crystal & symmetry & system & method & remark & result \\
\hline
monoclinic HfO2 & P21/c & W on Hf's site, net spin 2 μB at charge -2 and 1 μB at charge -3, in a metastable form at charge -3 & HISS & one charge is never the lowest (negative U); the same atoms are lower as another defect; such values missed their lab check & relaxation energy (charge -2, from the geometry of charge -3) 1.17 eV; Huang Rhys factor (charge -2, from the geometry of charge -3) 44; effective phonon energy (charge -2, along the -2/-3 configuration coordinate) 22 meV; effective phonon energy (charge -3, along the -2/-3 configuration coordinate) 22 meV \\
alpha-Ga2O3 & R-3c & Mg on Ga's site & r²SCAN with HSE06 band edges + a polaron self-interaction correction & a charge may not be stable; this method missed its lab check on levels & zero phonon line (electron capture at charge 0) 3.62 eV; relaxation energy (electron capture at charge 0) 1.18 eV; mean phonon energy (electron capture at charge 0) 55 meV; lower bound on the Huang Rhys factor (electron capture at charge 0) 21.5; classical barrier to nonradiative capture (electron capture at charge 0) 1.25 eV; emission width at 300 K (electron capture at charge 0) 0.68 eV \\
silicon (100) surface, 2×1 dimer reconstruction, with one hydrogen atom on each dimer atom & - & reaction Si-H* + SiH3(NSi2H6) → Si-SiH3* + disilazane, 1.18 nm² cell & HSE06-D3(BJ)//r²SCAN+rVV10 & r2SCAN+rVV10 missed its lab check on barriers & activation barrier (from the adsorbed state) 1.50 eV; transition-state energy (relative to the separated reactants) 0.86 eV \\
H₂O₂ + Y(OH)₂(OYF₂(H₂O))(H₂O) → YF₂(OOH)(H₂O) + Y(OH)₃(H₂O) in aqueous solution & - & undissociated molecules at 1 mol/L in pure water, no explicit solvent & r²SCAN-D4/SMD//B3LYP-D4 & checked against only a few measurements & Gibbs energy of reaction at 25 °C 21.4 kJ/mol \\